First-principles data

DFT-r2SCAN run on Ni2CoAl (P4/mmm, tetragonal) finished: largest atomic moment = 1.75 μB, magnetisation = 0.55 T, size of the spin polarisation at Fermi level = 66 %, lead of parallel spins over the best other order = 227 meV per magnetic atom